harmonic transition-state theory on r²SCAN+rVV10//rev-vdW-DF2 gives the reaction H2O2* → 2 OH* on Mo(110) precovered with 1.7 C6H6 per nm² (1.75 nm² cell) (remark: the same calculation in rev-vdW-DF2 missed its lab check on clean surfaces' barriers; no saddle, as the path falls straight to the products; may be too fast, as any rise to the separated fragments isn't counted; a reactant or product has no intact minimum) a lg(k_rev/s⁻¹) at 300 °C, site-normalised, unit coverages of -33.3. harmonic transition-state theory on RPBE//rev-vdW-DF2 predicts that the reaction Ir(C2H4)2(Cp)* → Ir(C2H4)(Cp)* + C2H4* on Ir(111) (remark: an adsorbate's ring lies on the surface, and has nearly left its metal; only an estimate, as no saddle converged) has a lg(k_rev/s⁻¹) at 300 °C, site-normalised, unit coverages of -9.6. harmonic transition-state theory on RPBE//rev-vdW-DF2 gives the formation of 2 SiH3* from Si2H6* on Ru(0001) with acac preadsorbed at an areal density of 1.9 nm⁻² (1.59 nm² cell, acac: acetylacetonate) (remark: a bond is so stretched that an adsorbate may be little more than its pieces; the barrier may be too high, as the path starts above the reactants' lowest state; an earlier saddle may be higher) a lg(k_rev/s⁻¹) at 300 °C, site-normalised, unit coverages of 5.1. harmonic transition-state theory on r²SCAN+rVV10//rev-vdW-DF2 gives the reaction O3* → O2* + O* on Rh(211) precovered with 7.5 O per nm² (1.07 nm² cell) (remark: the same calculation in rev-vdW-DF2 missed its lab check on clean surfaces' barriers; an adsorbed state may be short-lived; the layer rearranges into a higher form than its reference, and a lower one may exist; no saddle, as the path falls straight to the products; the slab's lower magnetic state isn't used) a lg(k_rev/s⁻¹) at 300 °C, site-normalised, unit coverages of -3.1.